First-principles data

gaseous BF3(OMe2), name: (dimethyl ether)trifluoroboron / binary-encounter-Bethe (BEB) theory on Hartree-Fock orbitals with an ωB97M-V threshold (remark: not checked against measurements) / electron-impact ionization rate coefficient (Maxwellian electrons, kT = 2 eV): 3.6e-17 m³/s / electron-impact ionization rate coefficient (Maxwellian electrons, kT = 3 eV): 5.2e-16 m³/s / electron-impact ionization rate coefficient (Maxwellian electrons, kT = 5 eV): 5.6e-15 m³/s / electron-impact ionization rate coefficient (Maxwellian electrons, kT = 10 eV): 4.5e-14 m³/s
Cl on O's site in amorphous Ga-Zn oxide (Ga:Zn = 2:1), at an O site originally bonded to Ga at 1.82 Å, Ga at 1.84 Å, Zn at 1.95 Å / HSE06 (relaxed in HSE06) (remark: a learned potential made the glass; not checked against measurements; one site in one model; includes a lasting rearrangement of the glass) / transition level below conduction band (+1/-1): -0.36 eV